When Lu6ScIn5O18 (Cm) is calculated with r²SCANh, the computed band-gap energy is 3.4 eV.
When PbSe (Fm-3m) is measured, the band gap is 0.27 eV (halite). We ran r²SCAN+rVV10 on rock-salt PbSe (Fm-3m) and found that its computed band-gap energy is 0.6 eV.
When CsRe6Se8I3 (P21/c) is calculated with DFT-HSE06, the computed band-gap energy is 1.7 eV.
We ran DFT-HSE06 on Na3PtIn3O8 (R-3m) and found that its computed band-gap energy is 3.5 eV.
We ran DFT-HSE06 on CaPb3Se4 (Cmmm) and found that its computed band-gap energy is 1.0 eV.
We ran r²SCANh on Sr24CrW7O48 (P-1) and found that its computed band-gap energy is 2.1 eV.
We ran optB86b-vdW on DyH2I (R-3m) (remark: 4f levels left out) and found that its computed band-gap energy is 1.6 eV.
We ran vdW-DF-cx on ordered SnTe0.8Se0.2 (R-3m) and found that its computed band-gap energy is 0.0 eV.